Calculated properties

Crystal; Symmetry; Method; Remark; Electron effective mass [m_e]
monoclinic calcium gallate; #4; HSE06 hybrid DFT; -; 0.38
tetragonal Zn₆SeTe₅; #115; WC; -; 0.08
BeGeN2; I-42d; optPBE-vdW; -; 0.33
orthorhombic ZnMg₂STe₂; #44; PBEsol+D3; -; 0.18
cubic SnRaO₃; #221; DFT (PBEsol); -; 0.11
orthorhombic ordered ZnS₀.₂Te₀.₈; #44; DFT-LDA; -; 0.10
monoclinic Au₃SiF₇; #8; DFT-LDA; -; 1.56
rhombohedral CdBaSe₂O₆; #148; DFT-LDA; doubtful; 0.55
monoclinic magnesium niobate; #14; DFT (PBEsol); doubtful; 1.82
monoclinic CsHTe₃; #4; r2SCAN meta-GGA; doubtful; 0.58
orthorhombic ScSeF; #63; HSE06 hybrid DFT; -; 3.13
Mg2SnGeN4; I-4; HSE06 hybrid DFT; -; 0.22
monoclinic PbSnLi₂Se₃; #8; MN15-L; -; 0.28
rhombohedral LaHBrI; #160; LAK; -; 1.28
trigonal InSrCsI₆; #149; r2SCAN meta-GGA; -; 0.87
Sc2Zr2O7; Fd-3m; r2SCAN meta-GGA; -; 0.71
tetragonal ordered Sn₀.₁Ge₀.₃Si₀.₆; #119; r2SCAN meta-GGA; -; 0.27
rhombohedral scandium(III) telluride; #148; DFT-LDA; doubtful: the gap is so narrow that the bands may be inverted; 0.90
CuAlSi2O6; R32; HSE06 hybrid DFT; -; 0.36
Mg2GeO4; P-3m1; DFT (PBEsol); -; 0.37
monoclinic Ga₂SeS₄; #12; rMGGAC; -; 0.42
trigonal Al₄In₂P₃Sb₃; #156; TPSS; -; 0.10
orthorhombic Sc₂Ga₂BN₅; #44; DFT (PBEsol); -; 0.30
orthorhombic Au₂GeSiS₄; #42; r2SCAN meta-GGA; -; 0.52